[r²SCAN] Cs2HfF4Br2 (space group C2/m), +2% biaxial strain in the (001) plane: lattice constant a = 14.70 Å, lattice constant b = 6.543 Å, lattice constant c = 5.418 Å, density = 4.336 g/cm³, mean distance to the nearest neighbour = 2.363 Å, shortest distance from F to its first shell of neighbours = 1.974 Å